Calculated properties

Compound & Symmetry & Theory & Result \\
\hline
barium magnesium silver arsenide Ba$_{2}$MgAg$_{3}$As$_{4}$ & P$\bar{4}$m2 & DFT (r2SCAN) & states at the Fermi level per eV per atom of its element (Ba 5d) 0.11; states at the Fermi level per eV per atom of its element (Ag 4d) 0.067; states at the Fermi level per eV per atom of its element (As 4s) 0.017; states at the Fermi level per eV per atom of its element (As 4p) 0.27 \\
intermetallic Rh$_{2}$Zn$_{2}$Al$_{7}$ & C2/m & DFT (r2SCAN) & states at the Fermi level per eV per atom of its element (Rh 4d) 0.21; states at the Fermi level per eV per atom of its element (Zn 3d) 0.009; states at the Fermi level per eV per atom of its element (Al 3p) 0.17 \\
intermetallic La$_{5}$PdIn$_{2}$ & Pbam & DFT (r2SCAN) & states at the Fermi level per eV per atom of its element (La 5d) 0.98; states at the Fermi level per eV per atom of its element (La 4f) 0.11; states at the Fermi level per eV per atom of its element (Pd 4d) 0.21; states at the Fermi level per eV per atom of its element (In 5s) 0.035; states at the Fermi level per eV per atom of its element (In 5p) 0.59 \\
yttrium bismuth telluride Y$_{5}$BiTe$_{4}$ & I4/mmm & r²SCAN+rVV10 & states at the Fermi level per eV per atom of its element (Y 4d) 0.91; states at the Fermi level per eV per atom of its element (Bi 6s) 0.006; states at the Fermi level per eV per atom of its element (Bi 6p) 0.094; states at the Fermi level per eV per atom of its element (Te 5s) 0.009; states at the Fermi level per eV per atom of its element (Te 5p) 0.083 \\
intermetallic Y$_{10}$RuZn$_{3}$ & P6$_{3}$/mmc & DFT (r2SCAN) & states at the Fermi level per eV per atom of its element (Y 4d) 0.85; states at the Fermi level per eV per atom of its element (Ru 4d) 0.22; states at the Fermi level per eV per atom of its element (Zn 3d) 0.011 \\
intermetallic Pd$_{2}$PtAl & I4/mcm & DFT (r2SCAN) & states at the Fermi level per eV per atom of its element (Pd 4d) 0.54; states at the Fermi level per eV per atom of its element (Pt 5d) 0.62; states at the Fermi level per eV per atom of its element (Al 3p) 0.18 \\
La2RhAg & P21/m & DFT (r2SCAN) & states at the Fermi level per eV per atom of its element (La 5d) 0.91; states at the Fermi level per eV per atom of its element (La 4f) 0.077; states at the Fermi level per eV per atom of its element (Rh 4d) 0.19; states at the Fermi level per eV per atom of its element (Ag 4d) 0.030 \\
intermetallic Ti$_{3}$MoSn$_{2}$ & Cmmm & DFT (r2SCAN) & states at the Fermi level per eV per atom of its element (Ti 3d) 0.81; states at the Fermi level per eV per atom of its element (Mo 4d) 0.36; states at the Fermi level per eV per atom of its element (Sn 5s) 0.030; states at the Fermi level per eV per atom of its element (Sn 5p) 0.15 \\
Cu2Ti3V(PO4)6 & P1 & r²SCAN+U & states at the Fermi level per eV per atom of its element (Cu 3d) 2.95; states at the Fermi level per eV per atom of its element (Ti 3d) 0.032; states at the Fermi level per eV per atom of its element (V 3d) 0.47; states at the Fermi level per eV per atom of its element (P 3p) 0.011; states at the Fermi level per eV per atom of its element (O 2p) 0.054 \\
intermetallic Hf$_{2}$ZrFe$_{9}$ & R$\bar{3}$m & DFT (r2SCAN) & states at the Fermi level per eV per atom of its element (Hf 5d) 0.33; states at the Fermi level per eV per atom of its element (Zr 4d) 0.37; states at the Fermi level per eV per atom of its element (Fe 3d) 0.30 \\
scandium ruthenium silicide ScRuSi & P$\bar{6}$2m & DFT (r2SCAN) & states at the Fermi level per eV per atom of its element (Sc 3d) 0.28; states at the Fermi level per eV per atom of its element (Ru 4d) 0.19; states at the Fermi level per eV per atom of its element (Si 3p) 0.11 \\
intermetallic ScMg$_{2}$Cu$_{3}$ & P4/mmm & DFT (r2SCAN) & states at the Fermi level per eV per atom of its element (Sc 3d) 0.87; states at the Fermi level per eV per atom of its element (Cu 3d) 0.073 \\